First-principles data

FeYSrBaO6 [F-43m, cubic]
functional: PBEsol
heat of formation: -2.58 eV per atom